Computed values

Formula & Space group & System & Theory & Remark & Result \\
\hline
orthorhombic ordered Cu$_{3}$Ga$_{0.5}$Al$_{0.5}$ & Pmm2, No. 25 & (001) surface plane & RPBE & - & E$_{ad}$ of H using RPBE -0.02 eV; E$_{ads}$ of CH$_{3}$ (RPBE) 0.84 eV; DFT-RPBE adsorption energy of atomic hydrogen minus that of CH$_{3}$ -0.86 eV \\
tetragonal B$_{2}$CNi$_{2}$Sc & I4/mmm, No. 139 & - & r2SCAN & - & magnetic moment per atom 0.00 μ_B/atom \\
monoclinic Ba$_{2}$O$_{6}$PbU & P2$_{1}$/c, No. 14 & - & r2SCAN & - & volume 17.7 Å^3/atom \\
GaAs: GaAs with 1 B and 2 H added, and 1 Ga removed, in charge state −2, structure fe81fb & - & - & our DFT code (PBEsol) & - & energy referenced to the starting point 0.00 eV \\
AcZrTa5W3 & P4/nmm & - & r2SCAN & - & density ρ 14.84 g/cc; cohesive energy 7.27 eV atom⁻¹; density of states at the Fermi energy 0.867 per eV per atom \\
SrAuI & R-3m & - & rev-vdW-DF2 & - & density ρ 6.44 g/cc; density of states at the Fermi energy 0.25 per eV per atom \\
BaSbO2Cl & P4/nmm & - & r2SCAN+rVV10 & - & density ρ 5.49 g/cc; energy above the convex hull of competing phases 168 meV/atom; cohesive energy 4.63 eV atom⁻¹ \\
trigonal BiGe$_{12}$In$_{11}$O$_{42}$ & P-3m1, No. 164 & - & r2SCAN & - & density ρ 7.15 g/cc; energy above the convex hull of competing phases 8 meV/atom; cohesive energy 4.76 eV atom⁻¹ \\
NV defect (q = −1) in 3C-SiC with strain components of +0.75%, +0.75% and +2% & - & - & ΔSCF r2SCAN with Berry-phase dipoles & - & projection of the Stark dipole onto the z axis -0.115 D \\
cubic BaPd$_{3}$ & Pm-3m, No. 221 & (110) surface plane & PBE & perhaps lowered by a distortion & surface formation energy 0.34 J m⁻² \\
TiPd & P4/mmm & (101) surface & r2SCAN+rVV10 & - & surface formation energy 2.02 J m⁻² \\
rhombohedral AlITe & R-3m, No. 166 & - & r2SCAN+rVV10 & - & volume 35.4 Å^3/atom \\
monoclinic BaCuGeLi & P2$_{1}$/m, No. 11 & - & PBE & - & density ρ 4.97 g/cc; energy above the convex hull of competing phases 22 meV/atom; cohesive energy 3.02 eV atom⁻¹; density of states at the Fermi energy 0.40 per eV per atom \\
tetragonal Ni$_{2}$Si$_{2}$Tb & I4/mmm, No. 139 & - & r2SCAN & - & density ρ 7.45 g/cc; energy above the convex hull of competing phases -58 meV/atom; density of states at the Fermi energy 0.59 per eV per atom \\
trigonal H$_{2}$N$_{2}$Th & P-3m1, No. 164 & (0001) surface plane & r2SCAN+rVV10 & - & ionization potential (IP) 4.15 eV \\
BaGaSn & P63/mmc & - & r2SCAN+rVV10 & - & E$_{form}$ -0.69 eV atom⁻¹ \\
LiPN2 & Pna21 & (100) surface & r2SCAN & - & surface formation energy 2.08 J m⁻² \\
CaIrAl & Pnma & (101) surface & PBE & - & work function Φ 2.84 eV \\
trigonal BPt$_{3}$ & P-31m, No. 162 & - & r2SCAN & - & E$_{form}$ -0.17 eV atom⁻¹ \\
Tm5Pd2Tl & Cmcm & - & r2SCAN & - & volume 24.5 Å^3/atom \\
cubic Ba$_{2}$H$_{6}$LiNa & Fm-3m, No. 225 & - & r2SCAN & - & density ρ 3.71 g/cc; energy above the convex hull of competing phases 13 meV/atom; cohesive energy 2.62 eV atom⁻¹ \\
orthorhombic Br$_{2}$OTi & Imm2, No. 44 & - & HSE06 & - & theoretical band gap E$_{g}$ 2.64 eV \\
AlSb with 10^19.3 magnesium dopant atoms per cubic centimetre, synthesized at 900 °C with the anion share set to 1 & - & - & our DFT code (r2SCAN) & - & log10 hole carrier concentration (cm-3) 19.30; log₁₀ solid solubility (cm⁻³) 20.13; μ − μ$_{sat}$ -0.413 eV \\
hexagonal BNi$_{4}$Tm & P6/mmm, No. 191 & - & r2SCAN & - & E$_{form}$ -0.50 eV atom⁻¹ \\
Te–Sn complex in the 4 µm Si layer doped at 6.2×10¹⁴ cm⁻³ & - & - & VASP (PBE, full mesh) & - & first level above the VBM 0.551 eV; depth of the last level below the conduction band edge 0.334 eV; log10 dark current -17.3 A/cm² \\
tetragonal As$_{4}$BaCsPd$_{4}$ & P4/mmm, No. 123 & (001) surface plane & r2SCAN & - & work function Φ 1.19 eV \\
Si–Ge pair in GaN & - & - & HSE06 momentum matrix elements and transition energies & - & radiative electron trapping coefficient 1.39 10⁻¹³ cm³/s \\
400 nm thick Ga$_{18}$In$_{18}$N$_{36}$ with a doping level of 1E17/cm³ and containing Ba-O centers & - & - & HSE06 with charge correction, band edges from PBE+U corrected to HSE06 & - & defect level (VBM = 0) 0.6862 eV \\
cubic HfI$_{6}$Rb$_{2}$ & - & - & r2SCAN+rVV10 & - & E$_{form}$ -1.38 eV atom⁻¹ \\
Hg$_2$Br$_2$ClF & Cm & - & r2SCAN+rVV10 & - & highest hole effective mass in any crystal direction 26.64 m0; energy separation between the highest and second-highest valence bands at the VBM k-point 0.30 eV; closest approach in energy of the next band to the lowest conduction band in the vicinity of the CBM 1.38 eV; minimum splitting between the top two valence bands near the VBM 0.23 eV \\
orthorhombic LiO$_{4}$VZn & Pna2$_{1}$, No. 33 & - & HSE06 & - & theoretical direct band gap 4.98 eV \\
ZnBe2O3 & Imm2 & - & G0W0@r2SCAN & - & lowest direct QP gap from one-shot GW starting from r2SCAN 6.18 eV; lowest direct bandgap relative to the fundamental bandgap (one-shot GW from r2SCAN) 0.02 eV \\